Computed values

Calculations on triclinic Nb2OTe4Cl10 (space group P-1, #2) with r2SCAN+rVV10 yield a shear modulus of 8 GPa and a Young's modulus of elasticity of 22 GPa. With r²SCAN, we obtain for the (0001) surface of CoAlO3 (space group R-3) (no spin) a surface formation energy of 2.45 J m-2. With TASK, we obtain for tetragonal AgGaGeSiP4 (space group I-4, #82) a computed min. direct gap minus E_g (TASK mGGA) of 0.17 eV. With r²SCAN, we obtain for the (011) surface of HfSnO4 (space group Pmn21) (remark: may be polar) a surface formation energy of 1.56 J m-2. With PBEsol, we obtain for hexagonal MgZr3N4 (space group P63/mmc, #194) an E_form of -1.73 eV/atom. Calculations on hexagonal ordered Rb0.5Na0.5NbSe2 (space group P63/mmc, #194) (carriers: electrons) with HSE06 yield a minimum direct CB1–CB2 splitting near the CBM (HSE06, up to 5 eV) of 0.00 eV and a limited density-of-states mass m_d for electrons with the HSE06 hybrid functional of 4.04 m_e. With r²SCAN, we obtain for monoclinic Sc7Hf2TaN10 (space group P2/m, #10) an atomic volume of 11.2 A^3/atom. Calculations on MgHfZr (space group I4mm) with r²SCAN yield a crystallographic density D_x of 7.07 g/cm3, an energy relative to the most stable decomposition products of 28 meV atom⁻¹, a cohesive energy E_c of 4.58 eV/atom and a total density of states (TDOS) at E_F of 0.55 per eV per atom. Calculations on rhombohedral ordered LaGa0.5Al0.5O3 (space group R-3, #148) with HSE06 yield a computed smallest direct band-gap energy E_g,dir of 5.84 eV and a computed E_g (with SOC) of 5.75 eV. With HSE06, we obtain for TiPo2O6 (space group Pbcn) a total magnetic moment per atom of 0.00 Bohr magnetons per atom. Calculations on the (021) monoclinic ordered Cs2TeSe1.5S0.5 surface (space group Pm, #6) with r2SCAN+rVV10 yield a surface formation energy of 0.30 J m-2. With r2SCAN+rVV10, from the optical spectrum, we obtain for orthorhombic PbLuMn2Te8 (space group Amm2, #38) a free-carrier plasma energy of 4.56 eV. With r2SCAN+rVV10, we obtain for orthorhombic Tl4BaSe7 (space group Pmn21, #31) a crystallographic density D_x of 6.87 g/cm3, an energy relative to the most stable decomposition products of 83 meV atom⁻¹ and a cohesive energy E_c of 3.13 eV/atom. Calculations on TaOBr3 (space group C2/m) with r²SCAN yield an incompressibility of 17 GPa. With r2SCAN with the coupling to phonons, we obtain for monoclinic LiSi3B2 (space group Cm, #8) (spin-orbit: if heavy) an electronic heat capacity coefficient calculated with r2SCAN, after any correction for spin-orbit interaction of 6.73 mJ/(mol K²). Calculations on the (011) triclinic Cs2LuGaO4 surface (space group P1, #1) with r²SCAN yield a surface formation energy of 0.71 J m-2. With Boltzmann equation in PET-MAD, on a structure that the potential relaxed and DFT didn't, we obtain for tetragonal CdSiSb2 (space group I-42d, #122) (temperature: 300) an average lattice thermal conductivity at 300 K from the Boltzmann transport equation with a machine-learned potential of 7.87 W/m-K, a lattice contribution to the thermal conductivity at 300 K, maximum over all directions (Boltzmann transport, machine-learnt potential) of 8.07 W/m-K, a lowest principal lattice thermal conductivity (LTC) at 300 K from a phonon BTE calculation with a machine learning potential (MLP) of 7.48 W/m-K, a κ_L,max/κ_L,min at 300 K (MLIP, BTE) of 1.08, a mean phonon thermal conductivity κ_ph at 300 K for isotopically pure material (Boltzmann transport, machine-learned force field) of 8.02 W/m-K and a MLIP-BTE average phonon linewidth normalized by frequency at 300 K of 0.70 %. Calculations on Na2Sb5O12 (space group R3) with r²SCAN yield a total magnetic moment per atom of 0.00 Bohr magnetons per atom. With DD-r2SCANH with spin-orbit coupling, we obtain for orthorhombic Zn2InPSe2 (space group Imm2, #44) a computed energy band gap of 2.06 eV. Calculations on the (010) perovskite MnSnO3 surface (space group Pnma, #62) with r2SCAN+U yield a surface formation energy of 1.28 J m-2. Calculations on the (0001) surface of Li2B (space group R3m) with r2SCAN+rVV10 yield a surface formation energy of 0.39 J m-2. Calculations on orthorhombic V2IClF4 (space group Pmma, #51) with r2SCAN+U+rVV10 yield an E_form of -2.43 eV/atom. With r²SCAN, we obtain for tetragonal Ti4ON4 (space group I4/m, #87) a crystallographic density D_x of 4.84 g/cm3, an energy relative to the most stable decomposition products of 28 meV atom⁻¹, a cohesive energy E_c of 6.60 eV/atom and a total density of states (TDOS) at E_F of 0.25 per eV per atom. With r²SCAN, we obtain for tetragonal InSnO2 (space group I4/mmm, #139) a computed energy band gap of 1.59 eV.